Simulation summary

crystal & space group & case & method & result \\
\hline
PtBrCl$_{2}$ & C2/c, no. 15 & - & GGA-PBEsol & volume 23.9 Å³ per atom \\
NaKTeBr$_{6}$ & P312, no. 149 & - & r²SCAN & lattice constant a 7.363 Å; lattice constant c 7.018 Å; density 3.372 g/cm³; mean distance to the nearest neighbour 2.816 Å; shortest distance between two atoms 2.729 Å \\
BaMgAl2 & C2/m & - & r²SCAN & density of states within about 0.4 eV of the Fermi level 0.613 states/eV per atom; shear modulus (Hill average) 20.57 GPa; Young's modulus (Hill average) 51.80 GPa; Poisson's ratio (Hill average) 0.259; longitudinal speed of sound in a polycrystal 4.591 km/s; transverse speed of sound in a polycrystal 2.618 km/s \\
HfGe$_{5}$N$_{8}$ & R-3m, no. 166 & V$_\text{N}^{0}$ center (next to 3 Ge and 1 Hf), 28 atoms per supercell, pure elements as reference & PET-MAD-S 1.6 (machine-learned potential) & defect formation energy 1.76 eV \\
Al$_{2}$In$_{3}$P$_{5}$ & C2, no. 5 & - & r²SCAN & shortest distance between two atoms 2.364 Å \\
Ga$_{9}$Sr$_{5}$ & C2/m, no. 12 & - & r²SCAN+rVV10 & density of states within about 0.4 eV of the Fermi level 0.336 states/eV per atom \\
scheelite-type scandium vanadate & - & W$_\text{V}$ center, on 1 of 8 sublattice sites & r²SCAN & lattice constant a 4.877 Å; lattice constant c 10.59 Å; mean distance from the doped site to its 4 nearest neighbours 1.793 Å; change in volume per atom 0.755 % \\
Sn$_{2}$In$_{3}$PtSr$_{3}$ & P-62m, no. 189 & - & r²SCAN & lattice constant a 7.819 Å; lattice constant c 4.728 Å; density 6.898 g/cm³; mean distance to the nearest neighbour 3.059 Å; mean distance from In to its 6 nearest neighbours 3.055 Å \\